First-principles data

According to DFT-r2SCAN, Pd₅TeSe₈ [#8] has an atomic volume of 22 Å³/atom.
According to r2SCAN+rVV10, C10H14Cl4 [P21] has an atomic volume of 10 Å³/atom.